Calculations on RuWO5 (ruthenium tungsten oxide) [I4mm, tetragonal] (+1.5% shear deformation between [100] and [001]) with DFT-PBEsol yield a mean distance to the nearest neighbour of 1.846 Å, a shortest distance from W to its first shell of neighbours of 1.794 Å and a longest distance from W to its first shell of neighbours of 1.868 Å.

With DFT-PBE, we obtain for GaAl2N3 (gallium aluminum nitride) [Cm, monoclinic] ((001) biaxial strain, ε∥ = +1%, ε⊥ = 0) a mean distance to the nearest neighbour of 1.924 Å, a shortest distance from Al to its first shell of neighbours of 1.906 Å and a longest distance from Al to its first shell of neighbours of 1.938 Å.

Calculations on YSc3InN5 (yttrium scandium indium nitride) [Cm, monoclinic] (uniaxial [010] strain of +3.6%, laterally clamped) with DFT (LDA) yield a mean distance to the nearest neighbour of 2.218 Å, a shortest distance from In to its first shell of neighbours of 2.295 Å and a longest distance from In to its first shell of neighbours of 2.413 Å.

Calculations on Mg2HgIn2Ga intermetallic [Pm, monoclinic] (in the Mg2HgIn2Pb lattice) with DFT-PBEsol yield a mean distance to the nearest neighbour of 2.968 Å and a mean distance from the Ga site to its 12 nearest neighbours of 3.299 Å.

With DFT (LDA), we obtain for ordered In0.5Ga0.5AlO3 [Cm, monoclinic] ((001) biaxial strain, ε∥ = +1%, ε⊥ = 0) a mean distance to the nearest neighbour of 1.872 Å, a shortest distance from O to its first shell of neighbours of 1.748 Å and a longest distance from O to its first shell of neighbours of 2.080 Å.

Calculations on BaPbSn2O6 (barium lead tin oxide) [P4/mmm, tetragonal] (+3.6% shear deformation between [110] and [001]) with DFT-PBEsol yield a mean distance to the nearest neighbour of 2.205 Å, a shortest distance from Pb to its first shell of neighbours of 2.831 Å and a longest distance from Pb to its first shell of neighbours of 2.931 Å.

With DFT-PBE, we obtain for LaNi2P2 (lanthanum nickel phosphide) [I4/mmm, tetragonal] (+3.6% shear deformation between [110] and [001]) a mean distance to the nearest neighbour of 2.448 Å, a shortest distance from Ni to its first shell of neighbours of 2.294 Å and a longest distance from Ni to its first shell of neighbours of 2.329 Å.

Calculations on PdNiTe4 (palladium nickel telluride) [P2/m, monoclinic] (+1.5% shear deformation between [010] and [100]) with PBE+D3(BJ) yield a mean distance to the nearest neighbour of 2.606 Å, a shortest distance from Te to its first shell of neighbours of 2.582 Å and a longest distance from Te to its first shell of neighbours of 2.699 Å.

With DFT-PBE, we obtain for ordered Sn0.25Si0.25Ge0.5 [Pm, monoclinic] (+4.5% shear deformation between [001] and [010]) a mean distance to the nearest neighbour of 2.484 Å, a shortest distance from Sn to its first shell of neighbours of 2.623 Å and a longest distance from Sn to its first shell of neighbours of 2.701 Å.

Calculations on a sheet of MgNiCl4 with DFT-PBEsol yield a mean distance to the nearest neighbour of 2.395 Å, a height between the outermost atoms of 2.728 Å, a lattice constant a of 3.505 Å, a lattice constant b of 6.059 Å and a mean distance from the Mg site to its 6 nearest neighbours of 2.473 Å.

Calculations on ordered In1.5Al0.5O3 [R3, rhombohedral] (uniaxial [1-100] strain of +1.5%, laterally clamped) with DFT-PBEsol yield a mean distance to the nearest neighbour of 2.005 Å, a shortest distance from Al to its first shell of neighbours of 1.920 Å and a longest distance from Al to its first shell of neighbours of 1.999 Å.

With DFT-r2SCAN, we obtain for Al4SbN3 [Cm, monoclinic] (in the Al4AsN3 lattice) a mean distance to the nearest neighbour of 1.955 Å and a mean distance from the Sb site to its 4 nearest neighbours of 2.396 Å.

With PBE+D3(BJ), we obtain for SbBr4 [Imma, orthorhombic] (in the SbI4 lattice) a mean distance to the nearest neighbour of 2.701 Å and a mean distance from the Br site to its 2 nearest neighbours of 3.036 Å.

With DFT-PBEsol, we obtain for Mg2TiSiO6 [R3] (+2.4% uniaxial strain along [11-20], other dimensions held) a mean distance to the nearest neighbour of 1.864 Å, a shortest distance from Si to its first shell of neighbours of 1.755 Å and a longest distance from Si to its first shell of neighbours of 1.916 Å.

Calculations on Heusler TiCo2Mn [Fm-3m, cubic] (+2.4% shear deformation between [110] and [001]) with DFT-PBE yield a mean distance to the nearest neighbour of 2.499 Å, a shortest distance from Co to its first shell of neighbours of 2.499 Å and a longest distance from Co to its first shell of neighbours of 2.557 Å.

Calculations on ZrTa3AlC5 (zirconium tantalum aluminum carbide) [R3m, rhombohedral] (uniaxial [0001] strain of -2.25%, laterally clamped) with DFT (LDA) yield a mean distance to the nearest neighbour of 2.188 Å, a shortest distance from Ta to its first shell of neighbours of 2.179 Å and a longest distance from Ta to its first shell of neighbours of 2.202 Å.

Calculations on ordered Si0.5Ge0.25Sn0.25 [R3m, rhombohedral] ((0001) biaxial strain, ε∥ = -3.6%, ε⊥ = 0) with DFT-PBEsol yield a mean distance to the nearest neighbour of 2.396 Å, a shortest distance from Sn to its first shell of neighbours of 2.515 Å and a longest distance from Sn to its first shell of neighbours of 2.548 Å.

Calculations on ordered ZrNiGe0.5Si0.5 [Pmn21, orthorhombic] (in the Ti2Ni2GeSi lattice) with DFT (LDA) yield a mean distance to the nearest neighbour of 2.363 Å and a mean distance from the Zr site to its first shell of neighbours of 2.778 Å.

With DFT-PBEsol, we obtain for ordered Zr0.5Ti0.5O2 [Pc, monoclinic] (+1.8% shear deformation between [001] and [010]) a mean distance to the nearest neighbour of 1.911 Å, a shortest distance from Ti to its first shell of neighbours of 1.832 Å and a longest distance from Ti to its first shell of neighbours of 2.090 Å.

Calculations on ordered InTe0.25Se0.25S0.5 [P3m1, trigonal] ((0001) biaxial strain, ε∥ = +3%, ε⊥ = 0) with PBE+D3(BJ) yield a mean distance to the nearest neighbour of 2.682 Å, a shortest distance from S to its first shell of neighbours of 2.612 Å and a longest distance from S to its first shell of neighbours of 2.613 Å.

With DFT-PBEsol, we obtain for ZrTe2 (zirconium telluride) [I41/amd, tetragonal] (in the SnTe2 lattice) a mean distance to the nearest neighbour of 2.892 Å and a mean distance from the Zr site to its 6 nearest neighbours of 2.892 Å.

Calculations on AgSbSeTe [P3m1, trigonal] ((0001) biaxial strain, ε∥ = +2%, ε⊥ = 0) with DFT-PBE yield a mean distance to the nearest neighbour of 2.998 Å, a shortest distance from Se to its first shell of neighbours of 2.980 Å and a longest distance from Se to its first shell of neighbours of 2.988 Å.

With DFT (LDA), we obtain for PdPtSi (palladium platinum silicide) [P-62m, hexagonal] (in the PdNiSi lattice) a mean distance to the nearest neighbour of 2.310 Å and a mean distance from the Pt site to its 4 nearest neighbours of 2.294 Å.

With DFT-PBEsol, we obtain for K2TaNbO6 [P4/mmm] (+5.4% shear strain between [001] and [100]) a mean distance to the nearest neighbour of 2.142 Å, a shortest distance from O to its first shell of neighbours of 1.992 Å and a longest distance from O to its first shell of neighbours of 1.997 Å.

With DFT-PBE, we obtain for a freestanding sheet of ordered W0.5Mo0.5Te2 a mean distance to the nearest neighbour of 2.732 Å, a height between the outermost atoms of 3.617 Å, a lattice constant a of 3.549 Å, a lattice constant b of 6.149 Å and a mean distance from the Te site to its 3 nearest neighbours of 2.733 Å.

With DFT-PBE, we obtain for ordered SrZr0.5Hf0.5O3 [P4/mmm, tetragonal] (in the Sr2ZrTiO6 lattice) a mean distance to the nearest neighbour of 2.192 Å and a mean distance from the Hf site to its 6 nearest neighbours of 2.025 Å.

Calculations on AuCu2Sn intermetallic [Pmmn, orthorhombic] (+1.12% shear deformation between [001] and [010]) with DFT-r2SCAN yield a mean distance to the nearest neighbour of 2.695 Å, a shortest distance from Sn to its first shell of neighbours of 2.754 Å and a longest distance from Sn to its first shell of neighbours of 2.975 Å.

Calculations on MgZnSiO4 [I212121, orthorhombic] (+4.5% shear deformation between [010] and [100]) with DFT-PBEsol yield a mean distance to the nearest neighbour of 1.736 Å, a shortest distance from Mg to its first shell of neighbours of 1.957 Å and a longest distance from Mg to its first shell of neighbours of 1.985 Å.

With DFT-PBEsol, we obtain for LaYAl2O6 (lanthanum yttrium aluminum oxide) [I-42m, tetragonal] (in the LaBiAl2O6 lattice) a mean distance to the nearest neighbour of 2.012 Å and a mean distance from the Y site to its 12 nearest neighbours of 2.673 Å.

With DFT-r2SCAN, we obtain for Ru4Ge3Si [R3] (-2.25% biaxial strain in the (0001) plane, other dimensions held) a mean distance to the nearest neighbour of 2.416 Å, a shortest distance from Ge to its first shell of neighbours of 2.417 Å and a longest distance from Ge to its first shell of neighbours of 2.961 Å.

Calculations on ordered W0.5Mo0.5O3 [P4mm, tetragonal] (uniaxial [100] strain of +1.6%, laterally clamped) with DFT-PBE yield a mean distance to the nearest neighbour of 1.822 Å, a shortest distance from O to its first shell of neighbours of 1.710 Å and a longest distance from O to its first shell of neighbours of 1.919 Å.

Calculations on Cd3MnO4 (cadmium manganese oxide) [Pm-3m, cubic] (uniaxial [001] strain of -4.5%, laterally clamped) with DFT-PBEsol yield a mean distance to the nearest neighbour of 2.217 Å, a shortest distance from Cd to its first shell of neighbours of 2.217 Å and a longest distance from Cd to its first shell of neighbours of 2.322 Å.